## hcp Ru in P63/mmc, Zr migration by the vacancy mechanism, path: the lowest for long-range travel, on Ru's site, paired with a vacancy of Ru
RPBE results
migration energy: 2.38 eV

## α-quartz SiO2 in P3_221, platinum hopping between interstitial positions, path: the lowest for long-range travel along one line, charge 0
HSE06 results
remark: not checked against measurements
migration energy: 0.44 eV

## VN in P-6m2, ruthenium hopping between interstitial positions
PBEsol on r2SCAN geometries results
remark: not checked against measurements; a lower path may be missing
migration energy along [001]: 1.17 eV
upper bound on the 3D migration barrier: 1.34 eV
highest saddle-point energy along the Ru diffusion path relative to bulk Ru: 13.36 eV
migration barrier for purely interstitial diffusion, without occupying a host lattice site: 0.53 eV

## WSi2 in I4/mmm, In migration by the vacancy mechanism, on Si's site, paired with a vacancy of Si
optB86b-vdW on r2SCAN geometries results
remark: not checked against measurements; activation energies built on it missed their lab check
Em in the (001) plane: 0.81 eV
upper bound on the 3D migration barrier: 1.50 eV
maximum saddle-point energy of the dopant-moving jumps, with the lowest dopant–vacancy pair as zero: 0.47 eV

## TiC in Fm-3m, cobalt diffusion via vacancies, C-site substitutional–vacancy pair, vacancy also on the C site
r²SCAN results
remark: not checked against measurements; a lower path may be missing; activation energies built on it missed their lab check
Em (3D): 2.41 eV
maximum saddle-point energy of the dopant-moving jumps, with the lowest dopant–vacancy pair as zero: 0.37 eV

## Al3Sc in Pm-3m, Na migration by the vacancy mechanism, on Al's site, paired with a vacancy of Al
RPBE on r2SCAN geometries results
remark: not checked against measurements; activation energies built on it missed their lab check
Em (3D): 0.98 eV
maximum saddle-point energy of the dopant-moving jumps, with the lowest dopant–vacancy pair as zero: 0.23 eV

## Cu, diffusion of the W_Cu-V_Cu complex, path: the lowest for long-range travel
PBEsol results
migration energy: 1.15 eV

## β-Ga2O3 in C2/m, diffusion of the F_O-V_O complex, path: the lowest for long-range travel along one line, charge +1
HSE06 results
remark: not checked against measurements
migration energy: 3.49 eV